Computed values

Calculations on Sc2AlN3 (space group P-3m1) (-1.5% biaxial strain in the (0001) plane) with PBEsol yield a volume of 9.9 Å³/atom.